Computed values

At the r2SCAN+SOC level, Mo3Te4 (R-3) (remark: doubtful: it includes the strain energy of another functional's geometry) shows an energy of formation of -0.30 eV per atom.